DFT results

compound & symmetry & system & method & result \\
\hline
CaFe₂O₄ & Cmcm & uniaxially strained by +2% along [001], zero transverse strain & DFT-PBEsol & average distance from each atom to its closest neighbor 2.004 Å; shortest bond length from O to its first coordination sphere 1.909 Å; longest O–neighbour distance in the first coordination sphere 2.091 Å \\
Ca₂HfMnBi₄ & P4̄m2 & under biaxial strain of +1.5% in the (001) plane, other dimensions fixed & DFT-PBEsol & average distance from each atom to its closest neighbor 3.082 Å; shortest bond length from Mn to its first coordination sphere 2.903 Å; longest Mn–neighbour distance in the first coordination sphere 3.164 Å \\
ZrHf₃Si₈ & Cm & lattice fixed to that of ZrTi₃Si₈ & DFT-PBEsol & average distance from each atom to its closest neighbor 2.501 Å; mean Hf-site bond distance (CN = 10) 2.681 Å \\
NaGaSeTe & P3m1 & lattice fixed to that of InGaSeTe & PBE+D3(BJ) & average distance from each atom to its closest neighbor 2.682 Å; mean Na-site bond distance (CN = 4) 2.911 Å \\
Ga₃AlO₆ & Cm & uniaxially strained by +3% along [001], zero transverse strain & DFT-PBEsol & average distance from each atom to its closest neighbor 1.853 Å; shortest bond length from Ga to its first coordination sphere 1.835 Å; longest Ga–neighbour distance in the first coordination sphere 2.119 Å \\
ScGaN₂ & P3m1 & lattice fixed to that of ScInN₂ & DFT-PBEsol & average distance from each atom to its closest neighbor 2.071 Å; mean Ga-site bond distance (CN = 4) 2.101 Å \\
Au₂TiMoO₆ & P4/mmm & lattice fixed to that of Ag₂TiMoO₆ & DFT-PBE & average distance from each atom to its closest neighbor 2.062 Å; mean Au-site bond distance (CN = 12) 2.777 Å \\
CdZn₄Se₅ & I4̄m2 & uniaxially strained by -3% along [001], zero transverse strain & DFT-PBE & average distance from each atom to its closest neighbor 2.483 Å; shortest bond length from Zn to its first coordination sphere 2.463 Å; longest Zn–neighbour distance in the first coordination sphere 2.470 Å \\